In2O3 (Ia-3) with Ta on 3.12% of the In sites (9.5×10²⁰ cm⁻³), periodic array of neutral dopants, site beside 6 O, at the undoped r2SCAN lattice, site symmetry 2, no spin-orbit coupling by LAK on r2SCAN geometries (remark: not checked against measurements; another form is close in energy, and other methods may prefer it) => Fermi level above the conduction band edge (undoped host with as many electrons in jellium) 1.660 eV